[hybrid DFT (HSE06)] ScPd₇Ga₂ in I4/mmm: calculated VBM–CBM gap = 0.0 eV
[hybrid DFT (HSE06)] Sc₃Ru₂Ni in P4/mmm, (110) surface plane, 4.5 Å thin film: calculated VBM–CBM gap = 0.0 eV
[PBEsol+DMFT] MoWAu4 in Amm2: calculated VBM–CBM gap = 0.0 eV
[hybrid DFT (HSE06)] HfZr₄Zn in P4/mmm: calculated VBM–CBM gap = 0.0 eV
[BEEF-vdW] nickel trialuminide in Pnma, (001) surface plane, 12.0 Å thin film: calculated VBM–CBM gap = 0.0 eV; vs experiment: bulk NiAl3 (Pnma): band gap = 0 eV (metallic, no gap)
[DFT (r2SCAN)] ramsdellite titanium dioxide in Pnma: calculated VBM–CBM gap = 2.9 eV; vs experiment: TiO2 (phase not stated): band gap = 3.1 eV (298 K)
[DFT (r2SCAN)] Ti2As, (001) film, about 14 Å thick, with Nb for the outermost Ti: calculated VBM–CBM gap = 0.0 eV
[N12-SX] CsLaS₂ in R3̄m: calculated VBM–CBM gap = 3.4 eV